compound, symmetry, functional, result
Ag3 Mg2 Pd3, Pmmm, r2SCAN, Mg–Pd nearest-neighbor distance 2.72 Å; Pd–Ag nearest-neighbor distance 2.77 Å; distance between nearest silver atoms 2.80 Å
Ba1 Hf1 Pd1 Se3, Cmcm, r2SCAN, Pd–Se nearest-neighbor distance 2.51 Å; Hf–Se nearest-neighbor distance 2.75 Å; Ba–Se nearest-neighbor distance 3.23 Å
Al3 Si1 Tb6, I4/mcm, r2SCAN, distance between nearest aluminum atoms 2.73 Å; Tb–Si nearest-neighbor distance 2.98 Å; Tb–Al nearest-neighbor distance 3.01 Å
K3PS4 (potassium tetrathiophosphate), Pnma, r2SCAN+rVV10, P–S nearest-neighbor distance 2.05 Å; K–S nearest-neighbor distance 3.10 Å
Se1 Te2 Zr2, P-3m1, r2SCAN+rVV10, Zr–Se nearest-neighbor distance 2.71 Å; Zr–Te nearest-neighbor distance 2.91 Å
Cl6 Cs2 Ge1 Zn1, Fm-3m, r2SCAN+rVV10, Zn–Cl nearest-neighbor distance 2.47 Å; Ge–Cl nearest-neighbor distance 2.64 Å; Cs–Cl nearest-neighbor distance 3.61 Å
Ca1 Mg1 O6 Ti2, C2/c, r2SCAN, Ti–O nearest-neighbor distance 1.75 Å; Mg–O nearest-neighbor distance 2.10 Å; Ca–O nearest-neighbor distance 2.33 Å
CaCoTeO5, C2/c, r2SCAN+U, Te–O nearest-neighbor distance 1.89 Å; Co–O nearest-neighbor distance 1.93 Å; Ca–O nearest-neighbor distance 2.41 Å
Cs2 Pd1 S1 Te1, Imm2, r2SCAN+rVV10, Pd–S nearest-neighbor distance 2.44 Å; Pd–Te nearest-neighbor distance 2.62 Å; Cs–S nearest-neighbor distance 3.50 Å
B2 Nb1 O6 Sr1, P-1, r2SCAN, B–O nearest-neighbor distance 1.36 Å; Nb–O nearest-neighbor distance 2.00 Å; Sr–O nearest-neighbor distance 2.54 Å
BaZnF6, R-3m, r2SCAN, Zn–F nearest-neighbor distance 1.87 Å; Ba–F nearest-neighbor distance 2.80 Å
Co2 Ge1 Se12 Ta4, C2/m, r2SCAN+rVV10, Co–Se nearest-neighbor distance 2.36 Å; Ta–Se nearest-neighbor distance 2.50 Å; Ge–Se nearest-neighbor distance 2.62 Å
Ca1 In1 Pd4 Zn2, R-3m, r2SCAN, Pd–In nearest-neighbor distance 2.65 Å; Pd–Zn nearest-neighbor distance 2.72 Å; Ca–Pd nearest-neighbor distance 2.82 Å
Nb1 Pd1 Te2, P21/c, r2SCAN+rVV10, Pd–Te nearest-neighbor distance 2.62 Å; Nb–Te nearest-neighbor distance 2.80 Å
Ag1 Br4 K1 Mn1, P21/m, r2SCAN+U+rVV10, Mn–Br nearest-neighbor distance 2.48 Å; Ag–Br nearest-neighbor distance 2.67 Å; K–Br nearest-neighbor distance 3.25 Å
Ag2 In1 Se4 Tl1, I-4, r2SCAN+rVV10, In–Se nearest-neighbor distance 2.60 Å; Ag–Se nearest-neighbor distance 2.63 Å; Tl–Se nearest-neighbor distance 2.68 Å